Simulation summary

According to transition-state theory on optB88-vdW//r2SCAN+rVV10 (no better than guessing on published processes), the initial uptake of (cyclopentadienyl)tris(dimethylamido)hafnium after the inhibitor (dimethylamino)trimethylsilane (100 Pa; a layer with a one-molecule gap in each cell wherever it stays) on bare W(110) vs. a-SiO$_{2}$ (4.1 OH/nm²) (under 10 Pa of precursor) (remark: r2SCAN+rVV10 missed its lab check on sticking probabilities; first steps on ideal surfaces, not a film's selectivity; one patch of a glass that a learned potential made; the slab has a lower form; this approach missed its lab check on selectivity; uptake on SiO2 is rough; uptake on W(110) may be too high) has a log10 of the uptake rate on W(110) over that on SiO2 (150 °C) of 0.0 and a log10 of the uptake rate on W(110) over that on SiO2 (250 °C) of -0.3.